Ga2O3 in the amorphous state, Ga atom (bonded to 5 O; 3.79 Å from the defect) at interstitial H (charge +1; as a hydroxyl; nearest metals Ga at 2.3 Å, Ga at 2.3 Å, Ga at 2.5 Å, Ga at 2.5 Å and Ga at 3.1 Å) by HSE06 on r2SCAN geometries (remark: such values missed their lab check; a learned potential made the glass) → gallium-71 quadrupolar coupling C_Q 8.2 MHz
reaction Ru(tmm)(CO)3* + O* → Ru(CO)3* + CH2C(CH2)CH2O* on Ru(10-11), tmm: trimethylenemethane by optB88-vdW//rev-vdW-DF2 (remark: the same calculation in rev-vdW-DF2 missed its lab check; only an estimate, as no saddle converged) → energy barrier measured from the isolated adsorbed reactants 1.66 eV
cubic BP [No. 216], Ga on B's site at the coherent twin boundary on (111), rotation twin, q = 0 by r2SCAN (VASP) (remark: not checked against measurements; no larger than its uncertainty) → change in the fault energy per 1% of sites (of the B sites, estimated for a dilute random solution) -0.1 mJ/m²
Hf(N(CH3)2)(NH3)Cp adsorbed on Hf/N-terminated HfN(100) by rev-vdW-DF2 → q_Bader(ads) -0.39 e, ΔWF on adsorption, 1.54 nm² per adsorbate -0.31 eV, top harmonic vibrational frequency of the adsorbed species 3434 cm-1
polar orthorhombic (Pca21) ZrO2 with Er on 6.25% of the cation sites and compensating vacancies on 1.56% of the O sites, (001) film, 0% biaxial strain, one Zr30Er2O63 SQS, lowest-barrier unconstrained switching path found, 32 f.u. by DFT (r2SCAN) (remark: not checked against measurements) → ΔEsw (switching barrier) 28.0 meV per formula unit
4H-SiC [No. 186], C(i)-C(i) pair, spin magnetic moments of 1 and 0 μB in charge states +1 and 0, respectively by DD-r2SCAN (remark: such barriers missed their lab check, and real ones can be far lower) → classical thermal barrier for electron capture from the 1D configuration-coordinate model, starting charge state +1 2.11 eV, activation barrier for capture of an electron at charge +1, Marcus model 2.31 eV, classical activation energy for hole capture at charge 0, from the CC diagram 0.15 eV, Marcus barrier height for hole trapping at the defect with charge 0 0.09 eV
Mo [No. 229], ordered alloy with Ag on 1 of 16 Mo sites, Mo15Ag cell in Pm-3m, no net charge, uniaxial-stress tension in [100], other stress components zero by DFT (r2SCAN) → transverse strain ε_[010] under an applied tensile strain of 12.5% -3.8 %, transverse strain ε_[010] under an applied tensile strain of 13.8% -4.3 %, transverse strain ε_[010] under an applied tensile strain of 15% -4.8 %
undercoordinated In with one dangling bond, two bonds to P and one to O near the interface of Al2O3-capped, In-terminated InP(001), 0.4 Å into the InP from interface 2, the lower cation-terminated (001) face of InP against Al2O3, total charge 0, reaction: In-H + H2O → In-OH + H2 by HISS + transition-state theory with a kT/h prefactor (remark: one path at one site in one model; an end point may not be fully relaxed; not checked against measurements) → log10 of the ZPE-corrected forward rate constant in s⁻¹ at 125 °C 2.2, log10 of the ZPE-corrected forward rate constant in s⁻¹ at 400 °C 6.8, log10 of the reverse-reaction rate per second with zero-point vibrational energy correction, 125 °C -3.2, log10 of the reverse-reaction rate per second with zero-point vibrational energy correction, 400 °C 3.6
amorphous mixed oxide of indium, gallium and zinc in the atomic proportions 2:1:1, Zn atom (bonded to 4 O; 2.62 Å from the defect) at interstitial H (charge -1; as a hydroxyl; nearest metals Zn at 2.6 Å, In at 2.7 Å, In at 3.0 Å, In at 3.1 Å and In at 3.1 Å) by DFT (r2SCAN) (remark: not checked against measurements; a learned potential made the glass; metals trap two of the electrons, and in HSE06 such forms are almost never as stable as charge +1; includes a lasting rearrangement of the glass; without the cell's charged background, about 0.2 eV higher per unit of positive charge; with the core hole its sign may differ) → initial-state chemical shift of the Zn 1s binding energy from its mean in the defect-free film 0.11 eV, defect-induced initial-state shift in the Zn 1s binding energy of the same atom 0.10 eV
GeH(OH)2-SiH3 (SiGe cluster model), second transition state of Ge-Si bond cleavage by OH⁻ with N(CH3)4⁺ in aqueous solution, 3 further explicit waters, etchant at 1 mol/L, its parts already together, associative path; at this point: Ge-Si breaks by B3LYP-D4/C-PCM → Ge-Si bond distance (bond to the leaving group) 3.304 angstrom, unsigned wavenumber of the imaginary mode 101 cm-1
low-density amorphous InGaZnO4 (5.24 g/cm³), O atom (neighbours Ga at 1.87 Å (which has 4 O), In at 2.03 Å (5 O), In at 2.19 Å (5 O); 2.39 Å from the defect) at an O vacancy (charge +2; the missing O was bonded to 1 In and 2 Zn; nearest metals Zn at 2.2 Å, In at 2.4 Å, Zn at 3.0 Å, Ga at 3.1 Å and Ga at 3.2 Å) by LAK with a full core hole on r2SCAN geometries (remark: such values missed their lab check; a learned potential made the glass) → ΔE_onset (O K-edge XAS, relative to the same atom without the defect) -1.09 eV, O K-edge absorption centroid shift relative to the same atom without the defect -0.41 eV
HfZrO4 [No. 7], O(i)-W(Hf) pair, polar orthorhombic phase, Hf and Zr in alternate (001) planes, charge -1, spin 1/2, about C1 symmetry, nucleus: Zr with 7 O at 2.05 to 2.28 Å, 3.48 Å from the atom with the most spin by r2SCAN on HSE06 geometries (remark: hardly checked against measurements for such a metal; the isotropic part is numerically unsure by about 3 MHz; the isotropic part lacks core polarization; in a test radical the isotropic part was over 25% off the all-electron value) → ⁹¹Zr isotropic hyperfine coupling constant -11.9 MHz
formation of solid MoSi2 from Mo(C6H6)2(g) and 2 SiH2I2(g) with release of C6H6(g), 3 C2H2(g) and 4 HI(g) by r2SCAN+rVV10//rev-vdW-DF2 (remark: this method missed its lab check, putting depositions too far uphill) → ΔEel for the reaction 6.97 eV, Gibbs free energy of reaction at 200 °C and 1 bar partial pressure of each gas 3.00 eV, Gibbs free energy of reaction at 300 °C and 1 bar partial pressure of each gas 2.26 eV, Gibbs free energy of reaction at 400 °C and 1 bar partial pressure of each gas 1.52 eV
otherwise H-covered Si(001)-2×1, reaction Sb(CH3)3(g) → Sb(CH3)2* + CH3* (dissociative adsorption) at neighbouring atoms of two dimers in one row (bare Si and bare Si), 2.36 nm² cell by RPBE//r2SCAN+rVV10 (remark: r2SCAN+rVV10 missed its lab check on barriers) → activation energy from the adsorbed state 1.39 eV, transition state energy with respect to the isolated reactants 0.70 eV, reverse reaction barrier 2.85 eV
Ir(111), with a quarter layer of O in fcc hollows (2×2), C atom (in C4H11NSi; bonded to 2 H, N and C; one of 2 alike) of reacted SiH3(NEt2) (split into C4H11NSi (on Ir and O), OH (with O from the slab, with no bond to the surface) and H (on Ir)), coverage 0.98 per nm² by PBEsol ΔSCF on r2SCAN+rVV10 geometries (remark: not checked against measurements; other products may be lower) → core-level C 1s binding-energy shift (relative to C bonded to 2 H, N and C in gaseous SiH3(NEt2), after adding the adsorbate-free surface's work function) -0.73 eV
pyridine adsorbed on bare rutile GeO2(110), molecular adsorption, coverage 0.93 nm⁻² by RPBE-D3//r2SCAN+rVV10 (remark: depends on the slab's thickness) → adsorption energy E_ads (negative = exothermic) -1.58 eV
unsupported 5-cation-layer HfO2 (211) slab cleaved from the antipolar Pbca phase, Miller indices referred to a 10.0 × 5.2 × 5.0 Å cell, under +3% biaxial strain, clean surfaces by r2SCAN+rVV10 (remark: not checked against measurements; it may have no barrier to the lower form; only metastable) → surface energy per unit area (mean of both faces, relative to the equally strained crystal) 1.73 J m⁻², E − E_bulk(monoclinic P21/c, unstrained) 611.2 meV per cation, E_rel with respect to the lowest minimum located for this film 43 meV per cation, magnitude of the vacuum potential step across the slab 0.70 eV
reaction of Ta(CH3)3Cl2 with CH3OH to form Ta(CH3O)(CH3)3Cl and HCl in the gas phase by transition-state theory with Eckart tunneling on PBE0-D3(BJ)//ωB97X-D3(BJ) (remark: the same calculation in ωB97M-V missed its lab check on rates) → log₁₀ of the rate coefficient in cm³ molecule⁻¹ s⁻¹ at 100 °C in the high-pressure limit -16.9, log₁₀ of the rate coefficient in cm³ molecule⁻¹ s⁻¹ at 200 °C in the high-pressure limit -16.2, log₁₀ of the rate coefficient in cm³ molecule⁻¹ s⁻¹ at 300 °C in the high-pressure limit -15.8, log₁₀ of the rate coefficient in cm³ molecule⁻¹ s⁻¹ at 400 °C in the high-pressure limit -15.4
rs-GaN with 25 cation% Ca and 25 cation% Sn, cell and ions relaxed to zero stress, single Ga24Ca12Sn12N48 SQS cell by r2SCAN+rVV10 (remark: not checked against measurements) → lattice constant a 4.536 angstrom
La2Hf2O7 in the amorphous state, reaction La-O + NH3 → La-NH2 + H-O of one molecule with one La-O bond, one representative site: d(La–O) = 2.55 Å, attacked La neighbors 8 O, leaving O neighbors 1 Hf + 3 La, ∠La–O–X = 101°, 111°, 115° from this bond by r2SCAN on r2SCAN+rVV10 geometries (remark: barely checked against measurements; a learned potential made the glass; other bonds change too; probably about 0.2 eV too low, to judge by coupled cluster on molecules; the search is unsure in glasses with a metal; the attacked bond doesn't fully break; a higher saddle may lie on the way) → activation energy relative to the molecule's lowest-energy state next to the bond 0.15 eV
gas-phase dissociation AlMe2(NC4H8)⁻ → AlMe2 + NC4H8⁻, ligand: pyrrolidino by ωB97M-V//ωB97X-D3(BJ) (remark: not checked against measurements; the ion is at best metastable) → energy of dissociation at 0 K 3.31 eV
diamond-cubic Ge, Si(Ge)-C(Ge) pair, at the measured lattice, charge 0, C3v symmetry, local vibrational mode: the 3rd highest of 4, 2-fold degenerate by hybrid DFT (HSE06) → harmonic frequency calculated in the 64-atom host supercell with one k-point 365 cm-1
α-Al2O3, V(Al)-Ge(Al) pair, charge -1, spin 1/2, about C1 symmetry, nucleus: Ge with 6 O at 1.84 to 1.95 Å, part of the defect, 7.94 Å from the atom with the most spin by hybrid DFT (HSE06) → CQ(⁷³Ge) -8.23 MHz, η_EFG 0.14, atomic spin population (Voronoi partitioning) 0.000 electrons
amorphous oxide of Ga and Zn in the atomic ratio 1:2, Zn atom (bonded to 4 O at 1.87 to 2.14 Å), melt-quench model no. 7, without defects by r2SCAN with semicore states (remark: such values missed their lab check; a learned potential made the glass; the sign means little, as η is near 1) → ⁶⁷Zn quadrupole coupling C_Q (eQV_zz/h) 24.9 MHz
wurtzite AlN [No. 186], V(Al)-C(N) pair, spin magnetic moments of 0 and 1 μB in charge states +2 and +1, respectively by HISS (remark: it has rearranged away from the named sites; the same atoms are lower as another defect; one charge is never the lowest (negative U); an unsure charge correction; such values missed their lab check) → emission bandwidth at 0 K for electron capture by a center of charge +2 0.63 eV, photoluminescence linewidth at 0 K for recombination of a valence-band hole with the defect in charge state +1 0.67 eV
the reaction SiH2N(CH3)2* → N(CH3)2* + SiH2* on Co/Si-terminated CoSi2(110) by r2SCAN+rVV10//rev-vdW-DF2 (remark: not checked against measurements) → surface reaction energy ΔE, each adsorbate in its own cell -0.43 eV
a-HfO2-coated WSe2 monolayer, O atom (bonded to 3 Hf at 2.08 to 2.21 Å; 3.9 Å from the defect's centre; 2.8 Å into the amorphous HfO2 from the interface) at an O vacancy (charge 0; 1.5 Å into the amorphous HfO2 from the interface) in a stack by HSE06 ΔSCF on HSE06+D3(BJ) geometries (remark: atoms' shifts narrowly missed their lab check; one small model of the interface) → O 1s BE shift (reference: mean peak position inside the amorphous HfO2, defect absent) -0.70 eV
amorphous In-Ga-Zn oxide (In:Ga:Zn = 1:3:2), O atom (of a hydroxyl; neighbours Zn at 2.05 Å (which has 4 O), Zn at 2.15 Å (4 O), In at 2.30 Å (5 O); H at 0.970 Å; 0.97 Å from the defect) at interstitial H (charge -1; as a hydroxyl; nearest metals Zn at 2.6 Å, Zn at 2.7 Å, Ga at 2.7 Å, In at 2.8 Å and Ga at 2.9 Å) by r2SCAN ΔSCF (remark: a learned potential made the glass; metals trap two of the electrons, and in HSE06 such forms are almost never as stable as charge +1; without the cell's charged background, about 0.2 eV higher per unit of positive charge) → ΔBE(O 1s) relative to the O mean in the defect-free film 0.45 eV
quartz (SiO2) [No. 154], O(i)-Zr(Si) pair, most favourable atomic arrangement for each defect charge by hybrid DFT (HSE06) (remark: depends on the cell's size; it may have changed its form; not checked against measurements) → ΔE_form (+2% biaxial strain, (001) plane, q = -2, EF at VBM) -404 meV
amorphous oxide of In and Ga in the atomic ratio 1:5, O atom (bonded to 3 Ga; 3.54 Å from the defect) at an O vacancy (charge +2; the missing O was bonded to 3 Ga; nearest metals Ga at 1.8 Å, Ga at 1.9 Å, Ga at 3.3 Å, Ga at 3.5 Å and Ga at 3.6 Å) by DFT (r2SCAN) (remark: not checked against measurements; a learned potential made the glass; includes a lasting rearrangement of the glass; without the cell's charged background, about 0.2 eV higher per unit of positive charge; with the core hole its sign may differ) → initial-state chemical shift of the O 1s binding energy from its mean in the defect-free film 0.33 eV, defect-induced initial-state shift in the O 1s binding energy of the same atom 0.03 eV
gas-phase dissociation nacnac → CH3NC(CH3)CHC(CH3)N + CH3, parent molecule: the neutral radical of the N,N'-dimethyl-2,4-pentanediiminato ligand by CCSD(T)//ωB97X-D3(BJ) (remark: not checked against measurements) → ΔE_diss(0 K) 3.01 eV
hydroxylated monoclinic ZrO2(001), with 7.5 bridging OH per nm², recoil ejection of OH from the surface, kick along the outward normal to the group OH as a whole, which has 2 O-Zr bonds to the surface and whose O lies 0.48 Å below the highest atom, 1.07 nm² cell at 0 K by RPBE on r2SCAN geometries (remark: not checked against measurements) → E_removal (neutral OH to infinite separation, unrelaxed) 5.20 eV